DFT results

[r²SCAN+U] NiPd2F8 in C2/m: nickel 3d occupation number per atom = 8.1, DOS-weighted average of E − E_VBM over occupied Ni 3d states = -1.91 eV, palladium 4d occupation number per atom = 7.9, DOS-weighted average of E − E_VBM over occupied Pd 4d states = -2.49 eV, fluorine 2p occupation number per atom = 5.6, DOS-weighted average of E − E_VBM over occupied F 2p states = -3.30 eV
[DFT-r2SCAN] BaYPt2Zn2 in P-3m1: average volume of barium atoms by Bader partitioning = 28.2 Å³, average volume of yttrium atoms by Bader partitioning = 14.6 Å³, average volume of platinum atoms by Bader partitioning = 30.0 Å³, average volume of zinc atoms by Bader partitioning = 17.6 Å³
[DFT-HSE06] AcTaS4 in I4_1/amd: calculated VBM–CBM gap = 2.7 eV
[DFT-r2SCAN] La2PdZn4Al3 in P-4m2: lanthanum 5d occupation number per atom = 2.4, centroid of the occupied La 5d PDOS (EF = 0) = -2.11 eV, lanthanum 4f occupation number per atom = 0.2, centroid of the occupied La 4f PDOS (EF = 0) = -1.53 eV, palladium 4d occupation number per atom = 9.4, centroid of the occupied Pd 4d PDOS (EF = 0) = -3.03 eV